Calculated properties

The (11-20) facet of 15R-ZnS (5.7 Å slab) was studied in DFT (PBEsol), where its valence band maximum below the vacuum level equals 6.1 eV. In the lab, ZnS (phase not stated) shows an ionisation energy of 7.5 eV (photothreshold). Within DFT (PBEsol), neutral antisite Ge on the Si sublattice (Ge_Si) in ordered Ge0.5Si0.5O2 in #14 (simulation box of 36 atoms) is found to have an average displacement of first-nearest-neighbor atoms away from the defect site of 0.071 angstrom and a max. displacement of host atoms of 0.086 angstrom.